First-principles data

[DFT (PBEsol)] cadmium manganese oxide (Cd2Mn3O8) (space group C2/m), (110)-oriented surface, 10.0 Å thick (remark: not the ground state): ionization potential = 5.31 eV
[optB88-vdW] Sc4RuZn intermetallic (space group P4/mmm), (110)-oriented surface, 9.1 Å thick (remark: doubtful: it includes the strain energy of another functional's geometry): surface energy = 1.59 J/m2
[hybrid DFT (HSE06)] LaPt3Sb (space group I4mm), (100) surface, 8.3 Å film: work function = 3.97 eV
[HSE12] Mo2NiAl5 intermetallic (space group P4/mmm), neutral nickel-site vacancy, 32-atom supercell: density of states within about 0.4 eV of the Fermi level = 0.109 states/eV per atom, spin polarisation near the Fermi level = 9.53 %, net spin moment of the cell = 2.05 μB, largest spin moment on one atom = 0.924 μB